VZrSe₂Te₂ in #6 by LDA -> density of states N(E) averaged over approximately E_F ± 0.2 eV 0.573 states/eV per atom, spin polarization near the Fermi level 57.31 %, largest local spin magnetic moment μ_spin 1.537 Bohr magnetons
Sn₂CuAg₂Pd₃ in #25 by PBEsol -> density of states N(E) averaged over approximately E_F ± 0.2 eV 0.383 states/eV per atom
MoSnS₄ in #10 by LDA -> density of states N(E) averaged over approximately E_F ± 0.2 eV 0.404 states/eV per atom
Ag₂Li in #189, ε_[1-100] = -2.4%, uniaxial by PBE (remark: doubtful: the k-mesh, or the interpolation on it, may be too coarse) -> density of states N(E) averaged over approximately E_F ± 0.2 eV 0.250 states/eV per atom
In in Im-3m by LDA -> density of states N(E) averaged over approximately E_F ± 0.2 eV 0.473 states/eV per atom, mean carrier speed at the Fermi energy 14.60 10⁵ m/s
CrSiO₄ in #65 by PBEsol -> density of states N(E) averaged over approximately E_F ± 0.2 eV 0.287 states/eV per atom, spin polarization near the Fermi level 100 %, largest local spin magnetic moment μ_spin 2.024 Bohr magnetons
Ga₂Se₂Te in #166 by LDA -> density of states N(E) averaged over approximately E_F ± 0.2 eV 0.320 states/eV per atom, G_VRH 18.29 GPa, aggregate Young's modulus Y (VRH) 48.05 GPa, elastic tensor component C11 113.8 GPa, elastic tensor component C12 46.39 GPa, elastic tensor component C13 26.68 GPa
V₂H in #21, under biaxial strain of -2.4% in the (100) plane by PBE -> density of states N(E) averaged over approximately E_F ± 0.2 eV 0.659 states/eV per atom, mean carrier speed at the Fermi energy 3.255 10⁵ m/s, E_strained − E_unstrained 12.54 meV/atom, average in-plane normal stress (+ tensile, − compressive) -8.893 GPa
Ru₂NbTi in #123 by PBEsol -> density of states N(E) averaged over approximately E_F ± 0.2 eV 0.902 states/eV per atom, mean carrier speed at the Fermi energy 3.408 10⁵ m/s
LaPdInO4 in I4mm by optB88-vdW (remark: doubtful) -> density of states N(E) averaged over approximately E_F ± 0.2 eV 0.105 states/eV per atom
MoVHfSi₆ in #3 by WC -> density of states N(E) averaged over approximately E_F ± 0.2 eV 0.355 states/eV per atom
In₂Ti₄CN in #164 by r2SCAN -> density of states N(E) averaged over approximately E_F ± 0.2 eV 0.387 states/eV per atom
PbSiC₂ in #25 by rev-vdW-DF2 -> density of states N(E) averaged over approximately E_F ± 0.2 eV 0.306 states/eV per atom, mean carrier speed at the Fermi energy 7.940 10⁵ m/s
PbTaCSn in R3m by r2SCAN+rVV10 -> density of states N(E) averaged over approximately E_F ± 0.2 eV 0.450 states/eV per atom, mean carrier speed at the Fermi energy 6.758 10⁵ m/s
WC-type NbN by PBE -> density of states N(E) averaged over approximately E_F ± 0.2 eV 0.113 states/eV per atom
CuNi₂Co in #160, ε_[11-20] = +2.4%, uniaxial by r2SCAN+rVV10 -> density of states N(E) averaged over approximately E_F ± 0.2 eV 1.004 states/eV per atom, mean carrier speed at the Fermi energy 3.058 10⁵ m/s, spin polarization near the Fermi level -70.85 %, largest local spin magnetic moment μ_spin 1.960 Bohr magnetons
MoSiC₂ in #156 by r2SCAN -> density of states N(E) averaged over approximately E_F ± 0.2 eV 0.434 states/eV per atom
Ni₄Si₃Ge in #6, ε_[100] = +1%, uniaxial by LAK (remark: doubtful: the k-mesh, or the interpolation on it, may be too coarse) -> density of states N(E) averaged over approximately E_F ± 0.2 eV 0.254 states/eV per atom
cubic perovskite TiEuO₃, under biaxial strain of +2.4% in the (110) plane, other dimensions fixed by PBEsol (remark: doubtful) -> density of states N(E) averaged over approximately E_F ± 0.2 eV 0.799 states/eV per atom, spin polarization near the Fermi level 74.04 %
PtAs2 in Pnnm by RPBE -> density of states N(E) averaged over approximately E_F ± 0.2 eV 0.152 states/eV per atom
ZrSiGe in #22 by r2SCAN -> density of states N(E) averaged over approximately E_F ± 0.2 eV 0.320 states/eV per atom
B2 OsTi by r2SCAN -> density of states N(E) averaged over approximately E_F ± 0.2 eV 0.182 states/eV per atom
AlLi in #227, constrained to the LiIn lattice by optB86b-vdW -> density of states N(E) averaged over approximately E_F ± 0.2 eV 0.231 states/eV per atom, mean carrier speed at the Fermi energy 5.715 10⁵ m/s
BiPb in #123, under biaxial strain of -2% in the (110) plane by LDA -> density of states N(E) averaged over approximately E_F ± 0.2 eV 0.531 states/eV per atom, mean carrier speed at the Fermi energy 10.61 10⁵ m/s
In2AlP2Bi in P3m1 by PBE -> density of states N(E) averaged over approximately E_F ± 0.2 eV 0.204 states/eV per atom
B2 RuTi, ε = +3% along [001], all other strain components zero by PBE -> density of states N(E) averaged over approximately E_F ± 0.2 eV 0.277 states/eV per atom, mean carrier speed at the Fermi energy 6.054 10⁵ m/s, E_strained − E_unstrained 13.94 meV/atom, uniaxial stress σ (positive in tension) 10.76 GPa
fcc Au by LDA+SOC -> density of states N(E) averaged over approximately E_F ± 0.2 eV 0.300 states/eV per atom, mean carrier speed at the Fermi energy 12.84 10⁵ m/s
L12 TaIr3 in Pm-3m by LDA -> density of states N(E) averaged over approximately E_F ± 0.2 eV 0.377 states/eV per atom, mean carrier speed at the Fermi energy 6.007 10⁵ m/s
IrPtGeSi in #99 by PBE -> density of states N(E) averaged over approximately E_F ± 0.2 eV 0.380 states/eV per atom, mean carrier speed at the Fermi energy 5.263 10⁵ m/s
Fe2CoNi5 in Pmmm by rev-vdW-DF2 -> density of states N(E) averaged over approximately E_F ± 0.2 eV 0.701 states/eV per atom, spin polarization near the Fermi level -56.11 %, largest local spin magnetic moment μ_spin 2.791 Bohr magnetons
ZrTiN2 in P4/mmm by WC -> density of states N(E) averaged over approximately E_F ± 0.2 eV 0.428 states/eV per atom
CoFeMn₂V₂Ti₂ in #99 by AM05 -> density of states N(E) averaged over approximately E_F ± 0.2 eV 0.682 states/eV per atom, spin polarization near the Fermi level 8.20 %, largest local spin magnetic moment μ_spin 0.187 Bohr magnetons